| Compound | Space group | Functional | Result |
|---|---|---|---|
| ScCoRh2Ga4 | R-3m, no. 166 | r²SCAN | states at the Fermi level per eV per atom of its element (Sc 3d) 0.66; states at the Fermi level per eV per atom of its element (Co 3d) 0.48; states at the Fermi level per eV per atom of its element (Rh 4d) 0.43; states at the Fermi level per eV per atom of its element (Ga 4s) 0.026; states at the Fermi level per eV per atom of its element (Ga 4p) 0.22 |
| SrY3Ru | P6_3/mmc, no. 194 | r²SCAN | states at the Fermi level per eV per atom of its element (Sr 4d) 0.61; states at the Fermi level per eV per atom of its element (Y 4d) 0.65; states at the Fermi level per eV per atom of its element (Ru 4d) 0.18 |